Calculated properties

According to DFT (PBEsol), the band of the rock of CH3 bonded to In (the highest in wavenumber of 3 such; one mode per cell) at the reacting site after the step InMe3 → InMe2* + Me* on bare Rh(111) (1.0 nm² cell) (remark: such values missed their lab check in r2SCAN+rVV10; the product may have lower forms) has a harmonic wavenumber of 691 cm-1.
According to r2SCAN on HSE06 geometries, a Sn_Hf-S_O pair in monoclinic HfO2 (charge +1, spin 1/2, on the O site with 3 Hf at a mean 2.08 Å, about C1 symmetry, nucleus: O with 4 Hf at 2.15 to 2.24 Å, 2.84 Å from the atom with the most spin) (remark: this charge is never the stable one) has a quadrupole coupling eQVzz/h of ¹⁷O of -0.64 MHz and a net spin on the atom (in its Voronoi cell) of 0.045 electrons.
According to r2SCAN with a full core hole, an O atom (neighbours Ga at 1.83 Å (which has 4 O), Zn at 2.03 Å (4 O), In at 2.10 Å (6 O)) in amorphous In-Ga-Zn-O (In:Ga:Zn = 1:3:6) (no defects, quench #7, broadening = 1 eV, energy calibrated to expt. ZnO peak) (remark: not checked against measurements; a learned potential made the glass) has a peak cross-section of the O K-edge absorption (1st of 3 peaks) of 1.18 Mb, a peak cross-section of the O K-edge absorption (2nd of 3 peaks) of 1.02 Mb and a peak cross-section of the O K-edge absorption (3rd of 3 peaks) of 0.37 Mb.
At the PBEsol on HSE06 geometries level, a Cl_O-C_O pair in monoclinic ZrO2 (charge 0, spin 1/2, on the O site with 4 Zr at a mean 2.21 Å and the O site with 3 Zr at a mean 2.09 Å, about C1 symmetry, nucleus: Zr with 6 O at 2.09 to 2.23 Å, 1 C at 2.27 Å and 1 Cl at 3.24 Å, 2.27 Å from the atom with the most spin) (remark: this charge is never the stable one; the isotropic part lacks core polarization) shows an axial ⁹¹Zr hyperfine coupling b (A∥ = a + 2b) of -1.53 MHz.
According to ωB97M-V//ωB97X-D3(BJ), the gas-phase dissociative ionization e⁻ + Ti(OMe)4(OMe2) → Ti(OMe)3(OMe2)⁺ + OCH3 + 2 e⁻ (remark: not checked against measurements) has a thermochemical threshold energy at 0 K of 8.83 eV.
At the r2SCAN+rVV10 level, the reaction O-AlMe2* + iPrOH → O-AlMe(OiPr)* + CH4 (co-reactant's ligand exchange; following O-H* + AlMe3 → O-AlMe2* + CH4; the grafted Al is bonded to one O and one OH of the surface) on (101)-oriented alpha-cristobalite SiO2 with a silanol number of 4.9 OH/nm2 (all single silanols) (simulation cell of area 1.63 nm²) shows a highest occupied level of the slab (before the step, relative to vacuum) of -6.67 eV, a lowest unoccupied level of the slab (before the step, relative to vacuum) of -1.56 eV and a change in the cell's outward dipole (at the transition state, from the surface before the step) of 0.66 e Å.
According to ωB97M-V/C-PCM//B3LYP-D4, the aqueous cleavage of the Si-O bond of Si(OH)2F-OSiH3 (a cluster model of SiO2) by H3PO4 (1 further explicit water, etchant at 1 mol/L, associative path) (remark: this method missed its lab check; the change with temperature is unreliable) has a log10 of the Eyring rate per bond in s⁻¹ (80 °C, 1 mol/L of etchant) of 2.2 and a log10 of the Eyring rate per bond in s⁻¹ (160 °C, 1 mol/L of etchant) of 2.2.
At the DD-PBE0 on HSE06 geometries level, Zn on Si's site in zinc-blende SiGe (space group F-43m) (an ordered alloy, charge 0, spin 1, about C3v symmetry, nucleus: Ge with 1 Zn at 2.37 Å and 3 Si at 2.39 Å, 3.99 Å from the atom with the most spin) (remark: probably depends on the cell's size) shows a net spin on the atom (in its Voronoi cell) of 0.015 electrons.
According to rev-vdW-DF2 on r2SCAN+rVV10 geometries, the reaction Se-Se + H2O → Se-OH + H-Se of one molecule with one Se-Se bond in amorphous As2Se3 (mean over 3 typical bonds) (remark: the same calculation in r2SCAN+rVV10 missed its lab check on reaction energies; a learned potential made the glass; many such bonds gave no path) has a reaction energy (from the free gas and the empty glass, negative if favourable) of 1.07 eV.
According to PBE0-D3(BJ)//ωB97X-D3(BJ), the homogeneous gas reaction in which RhCl(CO)2 oxidatively adds HF to afford RhHClF(CO)2 (remark: the same calculation in ωB97M-V missed its lab check on activation energies) has an activation enthalpy at 298 K (from separated reactants, singlet path) of 57.7 kJ/mol.
According to r2SCAN meta-GGA, SiC (space group P63mc) (B4 structure, fully relaxed (pure) shear in the (0001)[2-1-10] system) has a lowest phonon frequency (over a small supercell's wavevectors without the translations, negative if imaginary, at 28% shear strain) of 3.79 THz.
At the G0W0@ωB97X-D3(BJ)//ωB97X-D3(BJ) level, gaseous PMe2(tBu) (name: (tert-butyl)dimethylphosphine) shows a binding energy of occupied level 13 (counted from the highest, with levels of like energy grouped) of 19.1 eV.